Computed values

[DFT (PBEsol)] Hg3Se5TeZn3 in P31m: density = 6.903 g/cm³, mean distance to the nearest neighbour = 2.518 Å, lattice constant a = 7.272 Å, lattice constant c = 6.936 Å, mean distance from Se to its 4 nearest neighbours = 2.564 Å, mean distance from Te to its 4 nearest neighbours = 2.690 Å
[DFT (PBEsol)] ordered Al1.5Ga0.5O3 in Pm: density = 4.386 g/cm³, mean distance to the nearest neighbour = 1.875 Å, lattice constant a = 5.286 Å, lattice constant b = 3.043 Å, lattice constant c = 6.068 Å, β of the conventional cell = 106.9 °